Calculated properties

When BCl* dissociation to B* and Cl* on the Rh(111) surface is calculated with optB88-vdW//rev-vdW-DF2 (remark: the same calculation in rev-vdW-DF2 missed its lab check), the forward barrier E_a,fwd, referenced to the adsorbed reactant is 1.10 eV.
We ran one-shot HSE06 on r²SCAN+rVV10 orbitals and geometries on a free-standing (110) slab of monoclinic (P21/c) ZrO2 with 8 cation layers (double-sided H2O adsorption, 1 per side per 39 Å² cell) (remark: not checked against measurements; sensitive to the arrangement of H) and found that its ΔIP vs. bare film (bulk VBM reference, mean of both surfaces) is 0.79 eV.
When the reaction AsH3(g) → AsH2* + H* (dissociative adsorption) at the two atoms of one dimer (bare Si and bare Si) on clean Si(001)-2×1, with one Sb atom just under the site (2.36 nm² cell) is calculated with transition-state theory on HSE06-D3(BJ)//r²SCAN+rVV10 (remark: r2SCAN+rVV10 missed its lab check on barriers; its electronic state is in doubt), the log₁₀ of the first-order rate constant for reaction from the adsorbed state, in s⁻¹, at 1000 °C is 10.0.
We ran r²SCAN with semicore states on an O atom (bonded to 3 In and 1 Ga at 2.12 to 2.27 Å) in non-crystalline In-Ga oxide of metal composition In:Ga = 1:1 (quenched structure 2, no defects) (remark: such values missed their lab check; a learned potential made the glass) and found that its ¹⁷O quadrupole coupling C_Q (eQV_zz/h) is -2.42 MHz.
We ran optB88-vdW//rev-vdW-DF2 on CCHCHCHC on Co(0001) (remark: the same calculation in rev-vdW-DF2 missed its lab check) and found that its E_form using CH4 gas and H2 gas as references is 5.11 eV.
We ran PBEsol at r²SCAN's lattice on a nearest-neighbor Va_Si–F_C pair in 4H-SiC (space group P63mc, no. 186) (4H polytype, charge -1, Cs symmetry, atom: the defect's F, with 3 Si as neighbours) and found that its Einstein frequency along the stiffest axis (all other atoms fixed) is 283 cm^-1.
When pyridine adsorbed on native cobalt oxide, modelled as wurtzite CoO(0001) with 5.7 bridging OH/nm² (1.40 nm² supercell) is calculated with r²SCAN+rVV10 (remark: includes a rearrangement of the surface), the minimum interatomic distance between N of the adsorbed molecule and Co of the substrate surface is 2.03 Å, the minimum interatomic distance between N of the adsorbed molecule and H of the substrate surface is 2.39 Å and the total Bader charge of the adsorbed molecule is 0.00 e.
We ran transition-state theory on HSE06//r²SCAN+rVV10 with r²SCAN+rVV10's prefactor on a single Pt adatom on monolayer WSe2 (remark: the same calculation in r2SCAN+rVV10 missed its lab check on barriers) and found that its site-to-site jump frequency per path along the easiest direction at 25 °C is 4200 s⁻¹, its site-to-site jump frequency per path along the easiest direction at 100 °C is 290000 s⁻¹, its site-to-site jump frequency per path along the easiest direction at 250 °C is 3.7e+07 s⁻¹ and its site-to-site jump frequency per path along the easiest direction at 400 °C is 5.4e+08 s⁻¹.
We ran r²SCAN on HSE06 geometries on a nearest-neighbor Va_O–C_O pair in ordered Hf0.5Zr0.5O2 (space group Pc, no. 7) (polar orthorhombic phase, Hf and Zr in alternate (001) planes, charge +1, spin 1/2, on the O site with 2 Hf and 2 Zr at a mean 2.19 Å and the O site with 2 Hf and 2 Zr at a mean 2.19 Å, about C1 symmetry, nucleus: Zr with 6 O at 2.06 to 2.37 Å and 1 C at 2.45 Å, 2.45 Å from the atom with the most spin) (remark: this charge is never the stable one; the isotropic part is numerically unsure by about 3 MHz; the isotropic part lacks core polarization; in a test radical the isotropic part was over 25% off the all-electron value) and found that its isotropic component of the ⁹¹Zr hyperfine tensor is -20.1 MHz.
When a C atom (bonded to 3 H and Si; C-Si 1.89 Å) of intact adsorbed SiHMe3 on uncovered (0001) face of ruthenium (adsorbate coverage of 0.99 per nm²) is calculated with PBEsol ΔSCF on r²SCAN+rVV10 geometries (remark: not checked against measurements; at best metastable, as a reacted form is lower), the core-level C 1s binding-energy shift (relative to C bonded to 3 H and Si in gaseous SiHMe3, after adding the adsorbate-free surface's work function) is -1.37 eV.
When the reaction C3H9OSi* + H* → C3H10OSi at a full inhibitor layer of hexamethyldisilazane (bound by SiMe3(NHSiMe3) + H* → SiC3H9* + SiC3H11N; 2.8 per nm²) on amorphous SiO2 with 4.1 OH per nm² (1.45 nm² cell) is calculated with optB88-vdW//r²SCAN+rVV10 (remark: r2SCAN+rVV10 missed its lab check on layers' densities and losses; one patch of a glass that a learned potential made; the slab has a lower form), the reaction energy excluding product desorption is 1.36 eV, the reaction energy ΔE, products fully separated is 2.21 eV and the energy of desorption of the volatile product is 0.84 eV.
When CH3NCCH2 adsorbed on the Al/Sc-terminated Al3Sc(111) surface is calculated with rev-vdW-DF2, the minimum adsorbate–surface C–Sc distance is 2.30 Å, the minimum adsorbate–surface C–Al distance is 2.04 Å, the minimum adsorbate–surface N–Al distance is 1.93 Å, the minimum adsorbate–surface N–Sc distance is 2.37 Å, the longest intra-adsorbate C-H bond length is 1.10 Å and the adsorbate C–C bond length is 1.38 Å.
When a fluorinated w-ZnO(0001) slab (bridging F: 5.6 nm⁻²) with 7.4 HF nm⁻² adsorbed (1.08 nm² surface cell) is calculated with RPBE//r²SCAN+rVV10 (remark: a rebuilt layer, which a real surface needn't reach; the polar slab has an unscreened field), the vacuum level shift relative to the unmodified surface, referenced to the electrostatic potential deep in the slab is -0.31 eV.
We ran r²SCAN+rVV10 on Hf0.5Zr0.5O2:Sc,Ta (6.25 and 6.25 cat%, respectively) in the monoclinic P21/c phase (fully relaxed Hf14Zr14Sc2Ta2O64 supercell, one special quasi-random structure) and found that its average clamped static dielectric constant is 18.9, its lowest eigenvalue of the clamped static dielectric tensor is 15.4, its second-largest principal static permittivity at constant strain is 19.9 and its maximum principal static dielectric constant, strain-clamped is 21.5.
We ran a collision-limit estimate on CCSD(T)//PBE0-D3(BJ) with Lindemann falloff on the gas-phase reaction CH3CHCHN(CH3)CH3 → CH3N(CH3)CHCHCH2 + H (remark: not checked against measurements) and found that its common logarithm of an upper bound to k in s⁻¹ at 300 °C, N2 bath gas at 100 Pa is -15.5.
We ran ωB97X-D3(BJ) on gaseous La(SH)2⁻ (singlet, anion of: bis(sulfanyl)lanthanum) (remark: a ground state's spin is unsure) and found that its ZPVE is 0.449 eV, its ω_min (harmonic) is 53 cm^-1 and its max. harmonic vib. freq. is 2621 cm^-1.